Simulation summary

bulk fcc Cu without defects, 0 K tension perpendicular to (513), fixed in-plane lattice, zero shear, smallest oriented cell, no slip possible
functional: DFT-r2SCAN
mean lateral stress (at the highest normal stress, tension positive): 16.3 GPa

Ir Σ3 (112)[1-10] symmetric tilt grain boundary (fcc), normal tensile loading at 0 K, zero lateral strain, bicrystal of 32 sites, 2.7 Å minimum width, 13 Å GB spacing, cutoff 450 eV
functional: DFT-r2SCAN
mean lateral stress (at the highest normal stress, tension positive): 20.0 GPa
shear stress on the boundary plane (at the highest normal stress): 0.0 GPa